DFT results

Compound  Space group  Case  Method  Remark  Result
SrMnGe  P4/nmm  (001) slab, top layer Sr, then Ge  r2SCAN  -  tensile surface stress averaged over directions 1.1 N/m
hexagonal antiperovskite Ba3BiN  -  (10-10) slab, top layer Bi, then Ba, from the bulk band edges  r²SCAN+rVV10  -  electron affinity 2.25 eV
tin niobate (SnNb2O6)  C2/c  (110) slab, top layer O, then Sn, a half layer of O, Nb, 2 O and O  r2SCAN  -  surface energy 0.76 J/m2
GeS2  P42/nmc  Al on Ge's site  DD-RSH-CAM  further charges may be stable  transition level above valence band (0/-1) 0.84 eV; transition level below conduction band (0/-1) 1.97 eV
corundum (alumina)  -  silicon at the aluminum position neighboring silicon at the aluminum position (Si_Al–Si_Al)  HSE06  shallow levels aren't counted  highest stable charge 2 e; lowest stable charge -2 e
LaMg4Cu  P-62m  (11-20) slab, top layer Mg, then 2 La  r2SCAN  -  work function 3.07 eV
Ge4Te3S  P2/c  (010) surface, ending in Te over Te and 2 Ge  r²SCAN+rVV10  -  tensile surface stress averaged over directions 0.5 N/m
Al0.511Ga0.489Sb  F-43m  randomly mixed alloy  r²SCAN+rVV10  -  volume 28.8 Å³/atom
HfO2  Pca21  Al migration by the interstitial mechanism, polar orthorhombic, charge +1  HSE06  -  migration barrier (along [0 0 1]) 2.30 eV
Cu3Ga2(SeO3)6  P21/c  neutral Se vacancy, site 4e at 0.11 0.69 0.19, Se-rich  r2SCAN  ends as another defect, in which one O atom has moved into the empty site  defect formation energy 4.73 eV
MgAl2Se4  R-3m  magnesium vacancy (V_Mg), in the growth that favours it most  r²SCAN+rVV10 with HSE06 band edges  further charges may be stable  formation energy with Fermi level at valence band top (charge +2) 2.14 eV; formation energy with Fermi level at valence band top (charge +1) 1.92 eV; formation energy with Fermi level at valence band top (charge 0) 2.05 eV; formation energy with Fermi level at valence band top (charge -1) 2.51 eV; formation energy with Fermi level at valence band top (charge -2) 3.75 eV
antiperovskite Ni3CdN  -  (110) slab, top layer a half layer of Ni, then NiCdN  r2SCAN  -  tensile surface stress averaged over directions 1.7 N/m